{"formula": "hexagonal V2WMoO8", "sg": "P-6m2, No. 187", "xc": "rev-vdW-DF2", "enthalpy of formation [eV atom⁻¹]": -2.17}
{"formula": "LiInHf2O6", "sg": "Pmm2", "xc": "MACE-MPA-0 (machine-learned potential)", "enthalpy of formation [eV atom⁻¹]": -2.77}
{"formula": "orthorhombic IrPtGeSi", "sg": "Pmn2_1, No. 31", "xc": "PET-OMat-S (machine-learned potential)", "enthalpy of formation [eV atom⁻¹]": -0.56}
{"formula": "trigonal Pb3P2As4Cl4", "sg": "P3m1, No. 156", "xc": "DFT (LDA)", "remark": "doubtful: it includes the strain energy of another functional's geometry", "enthalpy of formation [eV atom⁻¹]": -0.15}
{"formula": "monoclinic Ga6Se2Te7", "sg": "C2/m, No. 12", "xc": "r²SCAN+D3(BJ)", "enthalpy of formation [eV atom⁻¹]": -0.29}
{"formula": "orthorhombic KScZr2O6", "sg": "Amm2, No. 38", "xc": "TPSS", "remark": "doubtful: it includes the strain energy of another functional's geometry", "enthalpy of formation [eV atom⁻¹]": -3.09}
{"formula": "alpha-Si3N4", "sg": "P31c", "xc": "DFT-r2SCAN", "enthalpy of formation [eV atom⁻¹]": -1.28, "measured": "formation enthalpy = -828.9 kJ/mol, or -1.227 eV/atom (α)"}
{"formula": "GdCu3P3", "sg": "P63/mmc", "xc": "PBE+U", "enthalpy of formation [eV atom⁻¹]": -0.37}
{"formula": "trigonal Pb2V2Te5", "sg": "P-3m1, No. 164", "xc": "rVV10", "enthalpy of formation [eV atom⁻¹]": -0.17}
{"formula": "cubic BaPtGe", "sg": "P2_13, No. 198", "xc": "PET-OMAD-S (machine-learned potential)", "enthalpy of formation [eV atom⁻¹]": -0.88}
{"formula": "SrCaCd4P4", "sg": "C2/m", "xc": "PET-OMAD-S (machine-learned potential)", "enthalpy of formation [eV atom⁻¹]": -0.60}
{"formula": "tetragonal HfSnO4", "sg": "I4_1/a, No. 88", "xc": "LAK", "remark": "doubtful: it includes the strain energy of another functional's geometry", "enthalpy of formation [eV atom⁻¹]": -2.90}
{"formula": "ordered Sc2Te1.5Se1.5", "case": "two-dimensional crystal", "xc": "WC", "remark": "doubtful: it includes the strain energy of another functional's geometry", "enthalpy of formation [eV atom⁻¹]": -1.39}
{"formula": "tetragonal Sr2PbRuO6", "sg": "P4/mmm, No. 123", "xc": "DFT-PBE", "remark": "doubtful: it includes the strain energy of another functional's geometry", "enthalpy of formation [eV atom⁻¹]": -1.69}
{"formula": "monoclinic Y2In3BP6", "sg": "Cm, No. 8", "xc": "PET-OMat-S (machine-learned potential)", "enthalpy of formation [eV atom⁻¹]": -0.39}
{"formula": "orthorhombic YGa3N4", "sg": "Cmmm, No. 65", "xc": "DFT-r2SCAN", "enthalpy of formation [eV atom⁻¹]": -0.51}
{"formula": "KScNb2O6", "sg": "P4/mmm", "xc": "DFT-PBEsol", "enthalpy of formation [eV atom⁻¹]": -2.53}
{"formula": "rhombohedral AgGaO2", "sg": "R3m, No. 160", "xc": "rev-vdW-DF2", "enthalpy of formation [eV atom⁻¹]": -1.06}
{"formula": "monoclinic Ga3AlB2N6", "sg": "Cm, No. 8", "xc": "PBEsol+D3(BJ)", "remark": "doubtful: it includes the strain energy of another functional's geometry", "enthalpy of formation [eV atom⁻¹]": -0.31}
{"formula": "Ge4SeTe3", "sg": "C2/m", "xc": "DFT (LDA)", "enthalpy of formation [eV atom⁻¹]": -0.15}
{"formula": "rhombohedral In2GaAlO6", "sg": "R3, No. 146", "xc": "revPBE", "remark": "doubtful: it includes the strain energy of another functional's geometry", "enthalpy of formation [eV atom⁻¹]": -1.76}
{"formula": "Mg2Sc2AlGaO8", "sg": "Pm", "xc": "DFT-PBEsol", "enthalpy of formation [eV atom⁻¹]": -3.00}
{"formula": "SnSi3C2Ge2", "sg": "P3m1", "xc": "DFT-PBE", "enthalpy of formation [eV atom⁻¹]": 0.16}
{"formula": "orthorhombic NbMnP", "sg": "Pnma, No. 62", "xc": "DFT-PBEsol", "remark": "doubtful: it includes the strain energy of another functional's geometry", "enthalpy of formation [eV atom⁻¹]": -0.91}
{"formula": "rhombohedral WRu", "sg": "R-3m, No. 166", "xc": "DFT-PBEsol", "enthalpy of formation [eV atom⁻¹]": 0.15}
{"formula": "trigonal ordered WS0.5Se1.5", "sg": "P-3m1, No. 164", "case": "P-3m1 ordered phase, 20% dissimilar pairs", "xc": "SevenNet-l3i5+D3(BJ) (machine-learned potential)", "enthalpy of formation [eV atom⁻¹]": -0.67}
{"formula": "monoclinic ordered GeSe0.75Te0.25", "sg": "Pm, No. 6", "xc": "rev-vdW-DF2", "enthalpy of formation [eV atom⁻¹]": -0.19}
{"formula": "orthorhombic Pb2SnSe3", "sg": "Cmmm, No. 65", "xc": "DFT-PBEsol", "enthalpy of formation [eV atom⁻¹]": -0.50}
{"formula": "Nb2W3", "sg": "C2/m", "xc": "MACE-MPA-0 (machine-learned potential)", "enthalpy of formation [eV atom⁻¹]": -0.05}
{"formula": "tetragonal Pb2AlTaO6", "sg": "P4/mmm, No. 123", "xc": "DFT-r2SCAN", "enthalpy of formation [eV atom⁻¹]": -2.50}
{"formula": "tetragonal NaSH", "sg": "P4/nmm, No. 129", "xc": "DFT (LDA)", "enthalpy of formation [eV atom⁻¹]": -0.83, "measured": "NaSH (II, R-3m): formation enthalpy = -56.5 kcal/mol"}
{"formula": "TaSnS4", "sg": "P2/m", "xc": "DFT (LDA)", "remark": "doubtful: it includes the strain energy of another functional's geometry", "enthalpy of formation [eV atom⁻¹]": -0.81}